When a carbon-for-nitrogen substitution in BN [F4̄3m] (charge state +1, C_3v symmetry) is calculated with HSE06 at r2SCAN's lattice (remark: the structure may be metastable in r2SCAN), the mean C–B distance (defect C to 3 B neighbours) is 1.554 Å. When the reaction O-AlCl2* + H2 → O-AlHCl* + HCl (co-reactant's ligand exchange; following O-H* + AlCl3 → O-AlCl2* + HCl; the grafted Al is bonded to one O and one OH of the surface) on α-cristobalite SiO₂(101) surface with 4.9 single silanol groups/nm² (cell area 1.63 nm²) is calculated with transition-state theory on HSE06-D3(BJ)//r2SCAN+rVV10 (remark: r2SCAN+rVV10 missed its lab check on barriers), the log10 reaction rate (s⁻¹ per free site, from the gas, 1 Torr, 100 °C) is -20.9, the log10 reaction rate (s⁻¹ per free site, from the gas, 1 Torr, 200 °C) is -15.8, the log10 reaction rate (s⁻¹ per free site, from the gas, 1 Torr, 300 °C) is -12.4 and the log10 reaction rate (s⁻¹ per free site, from the gas, 1 Torr, 400 °C) is -10.1. We ran r²SCAN on an In atom (bonded to 5 O; 3.89 Å from the defect) at an O vacancy (charge 0; the missing O was bonded to 2 In and 1 Ga; nearest metals In at 1.5 Å, In at 2.0 Å, Ga at 2.1 Å, Ga at 3.2 Å and Zn at 3.4 Å) in amorphous In-Ga-Zn-O (In:Ga:Zn = 2:1:2) (remark: such values missed their lab check, which had only other elements; a learned potential made the glass) and found that its C_Q(¹¹⁵In) is -196 MHz and its quadrupolar asymmetry parameter η_Q is 0.76. When a defect pair of a magnesium-for-titanium substitution and a magnesium-for-titanium substitution in rutile TiO₂ [P4₂/mnm] (defect charge -1, electron spin 1/2, point symmetry ~C1) is calculated with HSE (remark: this charge is never the stable one), the total spin population on the Mg atoms is 0.01 electrons, the total spin population on the O atoms is 1.01 electrons and the total spin population on the Ti atoms is -0.02 electrons.